r²SCAN+rVV10 gives Au₂SCl₂ [P-1, triclinic] a Pugh ratio (K/G) of 3.19, a speed of longitudinal sound waves of 2.43 km s⁻¹, a transverse wave speed cT of 1.14 km s⁻¹, a vm of 1.28 km s⁻¹, a ΘD of 136 K and a glass limit of κ_lat of 0.33 W m-1 K-1. DFT-r2SCAN predicts that Sr2GaSnS5 [Cmc21] (remark: metallic, and in good metals electrons carry most of the heat) has a Pugh ratio (K/G) of 2.32, a speed of longitudinal sound waves of 4.29 km s⁻¹, a transverse wave speed cT of 2.24 km s⁻¹, a vm of 2.51 km s⁻¹, a ΘD of 259 K and a glass limit of κ_lat of 0.59 W m-1 K-1. DFT-r2SCAN gives Ca4CuIn3 [P4/mmm] (remark: metallic, and in good metals electrons carry most of the heat) a Pugh ratio (K/G) of 1.85, a speed of longitudinal sound waves of 3.89 km s⁻¹, a transverse wave speed cT of 2.18 km s⁻¹, a vm of 2.43 km s⁻¹, a ΘD of 242 K and a glass limit of κ_lat of 0.51 W m-1 K-1. r²SCAN+rVV10 predicts that SrLa₂MgN [P4/mmm, tetragonal] (remark: metallic, and in good metals electrons carry most of the heat) has a Pugh ratio (K/G) of 1.76, a speed of longitudinal sound waves of 4.32 km s⁻¹, a transverse wave speed cT of 2.46 km s⁻¹, a vm of 2.73 km s⁻¹, a ΘD of 266 K and a glass limit of κ_lat of 0.55 W m-1 K-1. DFT-r2SCAN gives VNi₆In [P4/mmm, tetragonal] (remark: metallic, and in good metals electrons carry most of the heat) a Pugh ratio (K/G) of 2.10, a speed of longitudinal sound waves of 6.01 km s⁻¹, a transverse wave speed cT of 3.25 km s⁻¹, a vm of 3.62 km s⁻¹, a ΘD of 475 K and a glass limit of κ_lat of 1.4 W m-1 K-1. r²SCAN+rVV10 predicts that Ta3VSe8 [R-3m] (remark: metallic, and in good metals electrons carry most of the heat) has a Pugh ratio (K/G) of 1.69, a speed of longitudinal sound waves of 2.96 km s⁻¹, a transverse wave speed cT of 1.70 km s⁻¹, a vm of 1.89 km s⁻¹, a ΘD of 199 K and a glass limit of κ_lat of 0.44 W m-1 K-1. DFT-r2SCAN predicts that SrP₂ [P2₁/c, monoclinic] has a Pugh ratio (K/G) of 1.55, a speed of longitudinal sound waves of 4.81 km s⁻¹, a transverse wave speed cT of 2.84 km s⁻¹, a vm of 3.14 km s⁻¹, a ΘD of 322 K and a glass limit of κ_lat of 0.69 W m-1 K-1. DFT-r2SCAN predicts that HfTiCo₂Sb₂ [Pm, monoclinic] has a Pugh ratio (K/G) of 1.75, a speed of longitudinal sound waves of 5.38 km s⁻¹, a transverse wave speed cT of 3.07 km s⁻¹, a vm of 3.41 km s⁻¹, a ΘD of 391 K and a glass limit of κ_lat of 0.95 W m-1 K-1. r²SCAN+rVV10 predicts that C9H16O [P31] has a Pugh ratio (K/G) of 2.25, a speed of longitudinal sound waves of 3.85 km s⁻¹, a transverse wave speed cT of 2.03 km s⁻¹, a vm of 2.27 km s⁻¹, a ΘD of 347 K and a glass limit of κ_lat of 1.2 W m-1 K-1. DFT-r2SCAN predicts that Ta₃VIr₄ [P2/m, monoclinic] (remark: metallic, and in good metals electrons carry most of the heat) has a Pugh ratio (K/G) of 2.38, a speed of longitudinal sound waves of 4.96 km s⁻¹, a transverse wave speed cT of 2.57 km s⁻¹, a vm of 2.88 km s⁻¹, a ΘD of 345 K and a glass limit of κ_lat of 0.91 W m-1 K-1. DFT-r2SCAN predicts that Hf3RhIrCuAl3 [P-6] (remark: metallic, and in good metals electrons carry most of the heat) has a Pugh ratio (K/G) of 2.08, a speed of longitudinal sound waves of 4.99 km s⁻¹, a transverse wave speed cT of 2.70 km s⁻¹, a vm of 3.01 km s⁻¹, a ΘD of 352 K and a glass limit of κ_lat of 0.89 W m-1 K-1. DFT-r2SCAN predicts that Y₂CoNiGa₄ [Amm2, orthorhombic] (remark: metallic, and in good metals electrons carry most of the heat) has a Pugh ratio (K/G) of 2.00, a speed of longitudinal sound waves of 4.83 km s⁻¹, a transverse wave speed cT of 2.65 km s⁻¹, a vm of 2.95 km s⁻¹, a ΘD of 340 K and a glass limit of κ_lat of 0.85 W m-1 K-1.